Calculations on the gas-phase silylation Ti(N(CH3)2)3Cp + SiH4 → Ti(N(CH3)2)3(SiH3) + CpH with transition-state theory with Eckart tunneling on PW6B95-D3(BJ)//ωB97X-D3(BJ) (remark: not checked against measurements) yield a log10 of the rate constant in cm³ molecule⁻¹ s⁻¹ (100 °C, high-pressure limit) of -46.0, a log10 of the rate constant in cm³ molecule⁻¹ s⁻¹ (200 °C, high-pressure limit) of -39.2, a log10 of the rate constant in cm³ molecule⁻¹ s⁻¹ (300 °C, high-pressure limit) of -34.7 and a log10 of the rate constant in cm³ molecule⁻¹ s⁻¹ (400 °C, high-pressure limit) of -31.5. Calculations on the gas-phase oxidative addition Rh(hfac)(CO)2 + SiH4 → RhH(SiH3)(hfac)(CO)2 (hfac: hexafluoroacetylacetonate) with transition-state theory with Eckart tunneling on r²SCAN-D4//ωB97X-D3(BJ) (remark: the same calculation in ωB97M-V missed its lab check on rates; may be far slower at low pressure) yield a log10 of the rate constant in cm³ molecule⁻¹ s⁻¹ (100 °C, high-pressure limit) of -19.1, a log10 of the rate constant in cm³ molecule⁻¹ s⁻¹ (200 °C, high-pressure limit) of -17.8, a log10 of the rate constant in cm³ molecule⁻¹ s⁻¹ (300 °C, high-pressure limit) of -16.9 and a log10 of the rate constant in cm³ molecule⁻¹ s⁻¹ (400 °C, high-pressure limit) of -16.3. Calculations on the gas-phase reaction Ti(N(CH3)2)4 + cyclo[NHSiH2NHSiH2] → Ti(cyclo[NSiH2NHSiH2])(N(CH3)2)3 + HN(CH3)2 (second reactant: a molecular model of a silazane ring of two Si; surface modeled: silicon nitride) with transition-state theory with Eckart tunneling on PW6B95-D3(BJ)//ωB97X-D3(BJ) (remark: not checked against measurements; a structure keeps a stray imaginary mode) yield a log10 of the rate constant in cm³ molecule⁻¹ s⁻¹ (100 °C, high-pressure limit) of -20.6, a log10 of the rate constant in cm³ molecule⁻¹ s⁻¹ (200 °C, high-pressure limit) of -19.7, a log10 of the rate constant in cm³ molecule⁻¹ s⁻¹ (300 °C, high-pressure limit) of -19.0 and a log10 of the rate constant in cm³ molecule⁻¹ s⁻¹ (400 °C, high-pressure limit) of -18.5. With transition-state theory with Eckart tunneling on PW6B95-D3(BJ)//ωB97X-D3(BJ), we obtain for the gas-phase reaction Si(OCH3)3(CH2CH2CH3) + SiH3NHSiH3 → Si(OCH3)2(N(SiH3)2)(CH2CH2CH3) + CH3OH (second reactant: a molecular model of an imide bridge; surface modeled: silicon nitride) (remark: not checked against measurements) a log10 of the rate constant in cm³ molecule⁻¹ s⁻¹ (100 °C, high-pressure limit) of -35.1, a log10 of the rate constant in cm³ molecule⁻¹ s⁻¹ (200 °C, high-pressure limit) of -31.3, a log10 of the rate constant in cm³ molecule⁻¹ s⁻¹ (300 °C, high-pressure limit) of -28.8 and a log10 of the rate constant in cm³ molecule⁻¹ s⁻¹ (400 °C, high-pressure limit) of -27.0. Calculations on the gas-phase protolysis WH2Cp2 + CH3OH → WH2(CH3O)Cp + CpH with transition-state theory with Eckart tunneling on PW6B95-D3(BJ)//ωB97X-D3(BJ) (remark: the same calculation in ωB97M-V missed its lab check on rates; part of the path wasn't followed, so the barrier may be higher) yield a log10 of the rate constant in cm³ molecule⁻¹ s⁻¹ (100 °C, high-pressure limit) of -36.1, a log10 of the rate constant in cm³ molecule⁻¹ s⁻¹ (200 °C, high-pressure limit) of -31.6, a log10 of the rate constant in cm³ molecule⁻¹ s⁻¹ (300 °C, high-pressure limit) of -28.6 and a log10 of the rate constant in cm³ molecule⁻¹ s⁻¹ (400 °C, high-pressure limit) of -26.5. With transition-state theory with Eckart tunneling on PW6B95-D3(BJ)//ωB97X-D3(BJ), we obtain for the gas-phase ligand exchange MoH2Cp2 + SiH2I2 → MoHCp2I + SiH3I (remark: not checked against measurements; part of the path wasn't followed, so the barrier may be higher) a log10 of the rate constant in cm³ molecule⁻¹ s⁻¹ (100 °C, high-pressure limit) of -25.9, a log10 of the rate constant in cm³ molecule⁻¹ s⁻¹ (200 °C, high-pressure limit) of -23.7, a log10 of the rate constant in cm³ molecule⁻¹ s⁻¹ (300 °C, high-pressure limit) of -22.2 and a log10 of the rate constant in cm³ molecule⁻¹ s⁻¹ (400 °C, high-pressure limit) of -21.1. With transition-state theory with Eckart tunneling on ωB97M-V//ωB97X-D3(BJ), we obtain for gas-phase protolytic ligand exchange between WCl6 and (CH3)2NNH2 forming W(CH3N(CH3)NH)Cl5 and HCl (remark: this method missed its lab check on rates) a log10 of the rate constant in cm³ molecule⁻¹ s⁻¹ (100 °C, high-pressure limit) of -24.0, a log10 of the rate constant in cm³ molecule⁻¹ s⁻¹ (200 °C, high-pressure limit) of -22.2, a log10 of the rate constant in cm³ molecule⁻¹ s⁻¹ (300 °C, high-pressure limit) of -21.0 and a log10 of the rate constant in cm³ molecule⁻¹ s⁻¹ (400 °C, high-pressure limit) of -20.1. Calculations on the protolytic elimination of HI from SiH2I2 + HCl to form SiH2ClI in the gas phase with transition-state theory with Eckart tunneling on ωB97M-V//ωB97X-D3(BJ) (remark: this method missed its lab check on rates) yield a log10 of the rate constant in cm³ molecule⁻¹ s⁻¹ (100 °C, high-pressure limit) of -33.1, a log10 of the rate constant in cm³ molecule⁻¹ s⁻¹ (200 °C, high-pressure limit) of -28.8, a log10 of the rate constant in cm³ molecule⁻¹ s⁻¹ (300 °C, high-pressure limit) of -25.9 and a log10 of the rate constant in cm³ molecule⁻¹ s⁻¹ (400 °C, high-pressure limit) of -23.9. With transition-state theory with Eckart tunneling on PBE0-D3(BJ)//ωB97X-D3(BJ), we obtain for the gas-phase oxidative addition Ru(dmbd)(CO)2 + CH4 → RuH(dmbd)(CH3)(CO)2 (dmbd: 2,3-dimethylbutadiene) (remark: the same calculation in ωB97M-V missed its lab check on rates; may be far slower at low pressure) a log10 of the rate constant in cm³ molecule⁻¹ s⁻¹ (100 °C, high-pressure limit) of -22.0, a log10 of the rate constant in cm³ molecule⁻¹ s⁻¹ (200 °C, high-pressure limit) of -20.1, a log10 of the rate constant in cm³ molecule⁻¹ s⁻¹ (300 °C, high-pressure limit) of -18.9 and a log10 of the rate constant in cm³ molecule⁻¹ s⁻¹ (400 °C, high-pressure limit) of -18.0. Calculations on gas-phase abstraction from HfCl4 by atomic hydrogen to form HfCl3 and HCl with transition-state theory with Eckart tunneling on PW6B95-D3(BJ)//ωB97X-D3(BJ) (remark: not checked against measurements; strong spin-orbit coupling is left out) yield a log10 of the rate constant in cm³ molecule⁻¹ s⁻¹ (100 °C, high-pressure limit) of -19.8, a log10 of the rate constant in cm³ molecule⁻¹ s⁻¹ (200 °C, high-pressure limit) of -17.6, a log10 of the rate constant in cm³ molecule⁻¹ s⁻¹ (300 °C, high-pressure limit) of -16.2 and a log10 of the rate constant in cm³ molecule⁻¹ s⁻¹ (400 °C, high-pressure limit) of -15.2. With transition-state theory with Eckart tunneling on r²SCAN-D4//ωB97X-D3(BJ), we obtain for the metathesis reaction HfF4 + Al(C2H5)3 → Hf(C2H5)F3 + Al(C2H5)2F in the gas phase (remark: not checked against measurements; one step's saddle wasn't found in DFT; overstated, as the saddle lies below the reactants; the pair may be trapped as a complex) a log10 of the rate constant in cm³ molecule⁻¹ s⁻¹ (100 °C, high-pressure limit) of -10.0, a log10 of the rate constant in cm³ molecule⁻¹ s⁻¹ (200 °C, high-pressure limit) of -10.1, a log10 of the rate constant in cm³ molecule⁻¹ s⁻¹ (300 °C, high-pressure limit) of -10.6 and a log10 of the rate constant in cm³ molecule⁻¹ s⁻¹ (400 °C, high-pressure limit) of -11.1. Calculations on the protolytic elimination of HF from BF3 + HCl to form BClF2 in the gas phase with transition-state theory with Eckart tunneling on ωB97M-V//ωB97X-D3(BJ) (remark: this method missed its lab check on rates) yield a log10 of the rate constant in cm³ molecule⁻¹ s⁻¹ (100 °C, high-pressure limit) of -28.4, a log10 of the rate constant in cm³ molecule⁻¹ s⁻¹ (200 °C, high-pressure limit) of -25.1, a log10 of the rate constant in cm³ molecule⁻¹ s⁻¹ (300 °C, high-pressure limit) of -22.9 and a log10 of the rate constant in cm³ molecule⁻¹ s⁻¹ (400 °C, high-pressure limit) of -21.3.